Calculated properties

| Formula | Space group | Case | Theory | Atomic volume [Å3/atom] |
|---|---|---|---|---|
| CaZnAl6 | P4/mmm | - | vdW-DF-cx | 19.7 |
| CdHg₅Te₆ | P3m1 | +1.6% uniaxial strain along [0001] | r²SCAN | 35.7 |
| Sc3GaN4 | Cmmm | -1% biaxial strain in the (010) plane | PBEsol | 10.6 |
| Li₂TlAsS₄ | I-42m | - | r²SCAN | 22.7 |